First-principles data

According to r2SCAN, Zn3HgS2Se2 (C2) has a density of 5.694 g/cm³, a mean distance to the nearest neighbour of 2.395 Å, a lattice constant a of 12.57 Å, a lattice constant b of 5.658 Å, a lattice constant c of 5.662 Å and a β of the conventional cell of 116.4 °.
At the TM level, CaMg3H4N4 (P2, No. 3) shows a volume of 10.3 Å³/atom.
According to r2SCAN, La2InSn3Al4 (Amm2, No. 38) (at the lattice parameters of La2InGa3Al4) has a lowest optical phonon at the zone centre (negative if imaginary) of -38.29 cm⁻¹.
At the HSE06 level, TiRuCoGa (F-43m, No. 216) shows a longitudinal speed of sound in a polycrystal of 6.770 km/s, a transverse speed of sound in a polycrystal of 3.919 km/s and an elastic Debye temperature of 552.5 K.
At the MN15 level, ordered In0.5Ga0.5P0.5As0.5 (Pmm2, No. 25) (-1.2% uniaxial strain parallel to [001]) shows a calculated band gap of 2.42 eV.
At the PBEsol+D3 level, LaLuO3 (Pnma) (remark: doubtful: it includes the strain energy of another functional's geometry) shows a formation energy of -3.65 eV/atom.
At the MACE-MPA-0 (machine-learned potential) level, CdHgBi2As2 (Pm) shows a highest zone-centre vibration of the computed cell of 146.1 cm⁻¹.
According to PBEsol, ordered Mg0.5Zn0.5S0.5Se0.5 (R3m, No. 160) ((10-10) plane strained biaxially by -1.5%) (remark: without LO-TO splitting) has a highest zone-center phonon frequency of 388 cm-1.
At the r2SCAN level, antiperovskite La3InO (Pm-3m) (at 1.5 GPa) (remark: without LO-TO splitting) shows a highest zone-center phonon frequency of 346 cm-1.
At the rSCAN level, Be2Zn2Se3Te (R3m) shows a formation energy of -0.72 eV/atom.
At the BEEF-vdW level, In3Sn (Pm-3m, No. 221) (remark: doubtful) shows a density of states within about 0.2 eV of the Fermi level of 0.425 states/eV per atom.
According to BEEF-vdW, NbPt3 (Pm-3m, No. 221) has a calculated band gap of 0.00 eV.
At the DD-r2SCANH level, Zn5Se3STe (Cm) shows a calculated band gap of 2.45 eV.
According to HSE06, RbCdIrBr4Cl2 (C2, No. 5) has a density of 4.303 g/cm³, a mean distance to the nearest neighbour of 2.550 Å, a lattice constant a of 6.711 Å, a lattice constant b of 11.90 Å, a lattice constant c of 7.554 Å and a β of the conventional cell of 93.33 °.
According to PET-OMAD-S (machine-learned potential), ordered CdGe0.5Si0.5As0.5P1.5 (P1, No. 1) has a shear modulus (Hill average) of 33.78 GPa, a Young's modulus (Hill average) of 87.78 GPa, a highest zone-centre vibration of the computed cell of 452.6 cm⁻¹, an energy of mixing from Cd2GeSiP4 and Cd2GeSiAs4 in the I-4 structure of 1.918 meV/atom, a Poisson's ratio (Hill average) of 0.299 and a longitudinal speed of sound in a polycrystal of 5.050 km/s.
According to PBEsol, Zr2Co2Ag (C2/m, No. 12) has a density of states within about 0.4 eV of the Fermi level of 0.908 states/eV per atom and a spin polarisation near the Fermi level of -1.97 %.
According to HSE06, Fe5NiGa2 (I4/mmm, No. 139) has a density of states within about 0.2 eV of the Fermi level of 0.337 states/eV per atom, a spin polarisation near the Fermi level of -28.69 % and a largest spin moment on one atom of 3.098 μB.
According to GFN1-xTB (tight binding), AlB3As4 (R3m, No. 160) has a volume of 15.0 Å³/atom.
According to PBEsol, AlB2-type HfB2 (P6/mmm) (-1.5% uniaxial strain along [11-20]) has a lowest optical phonon at the zone centre (negative if imaginary) of 448.0 cm⁻¹.
According to PBEsol, zinc-blende HgS has a highest zone-centre vibration of the computed cell of 270.9 cm⁻¹.
At the PBEsol level, In2GaAsSb2 (P3m1) (+1.5% biaxial strain in the (0001) plane) shows an energy relative to the unstrained cell of 4.093 meV/atom and a mean in-plane stress, positive in tension of 1.424 GPa.
According to PET-OMat-S (machine-learned potential), ordered Ga0.4Al0.6As (Cm, No. 8) (external pressure of 4 GPa) has a volume of 22.4 Å³/atom.
According to r2SCAN, Cs4KCuO2Te (P4/mmm, No. 123) (at the lattice parameters of Cs4KCuO2Se) has a calculated smallest direct gap of 1.106 eV.
At the r2SCAN+rVV10 level, PdNi5 (Cmmm, No. 65) shows a density of states within about 0.2 eV of the Fermi level of 1.240 states/eV per atom, a spin polarisation near the Fermi level of -76.72 % and a largest spin moment on one atom of 0.838 μB.